First-principles data

| crystal | space group | method | computed electronic band gap [eV] |
|---|---|---|---|
| Y2Sc2Si3 | P-6m2 | r2SCAN | 0.00 |